Calculated properties

At the rev-vdW-DF2 level, Hf(HCl)NCl adsorbed on the Hf/N-terminated HfN(100) surface (remark: the program warned about an electronic state) shows an internal Hf-N bond length of the adsorbate of 1.91 Å.